GGA-PBEsol gives P substituting for O (P$_\text{O}$) in ZnInGaO$_{4}$ (indium gallium zinc oxide) (R3m) (ordered arrangement assumed, O-site local environment: 3 × Ga, 1 × Zn, charge q = +1, relaxed structure with off-center P) (remark: its small supercell probably lowers the symmetry) a distance from P to Zn (the nearest Zn among the neighbors of P and of its starting site) of 3.15 Å and a stretching force constant between P and Zn (the nearest Zn among the neighbors of P and of its starting site) of 0.6 eV/Å².